Simulation summary

Pt(CH3)2(CO)2/H2O thermal ALD process for Pt on Pt(111), doses: 10 Pa for 2 s then 100 Pa for 10 s, with 5 s purges by a mean-field microkinetic model on rev-vdW-DF2 (worse than guessing on published processes) (remark: this model missed its lab check; the model has no sink for the precursor's carbon, so any that stays limits growth; saturation is unsure, as dense layers rebuild the surface; rests on which adsorbates are assumed to crowd each other; the precursor may go on decomposing, so the real window may end far lower; the film may be impure) -> lower bound of the atomic layer deposition temperature window, scanned over 50–400 °C 350 °C